DFT results

## ordered In0.25Al0.75Sb (I-42m), -2% biaxial strain in the (100) plane
DFT (r2SCAN) results
lowest optical-branch frequency at the BZ center (negative for an imaginary mode): 57.30 cm⁻¹
average ε∞: 10.97
static refractive index n(0) averaged over directions: 3.312

## CaPdO3 (P6322)
DFT (r2SCAN) results
lowest optical-branch frequency at the BZ center (negative for an imaginary mode): 105.4 cm⁻¹
average κL at room temperature: 24.02 W/m·K
phonon thermal conductivity perpendicular to the c-axis at room temperature: 6.862 W/m·K
κL along the c axis at room temperature: 58.35 W/m·K
κl,avg (300 K, no isotope scattering): 24.71 W/m·K

## PtS (P42/m), -3% uniaxial strain along [110]
DFT (r2SCAN) results
lowest optical-branch frequency at the BZ center (negative for an imaginary mode): 79.91 cm⁻¹

## Rh5Sn3 (Cmmm)
DFT (PBEsol) results
lowest optical-branch frequency at the BZ center (negative for an imaginary mode): 67.71 cm⁻¹